First-principles data

Si4 Ta1 Ti1 (space group F222) by DFT (LDA) → density of electronic states g(E) within roughly 0.4 eV on either side of the Fermi level 0.274 states/eV per atom
ZrTi2N3 (space group C2/m), (100) surface, 6.5 Å film by DFT (r2SCAN) → mean distance to the closest neighbouring atom 2.097 Å, slab thickness between the outermost nuclei 4.452 Å, minimum distance between any two atoms 1.979 Å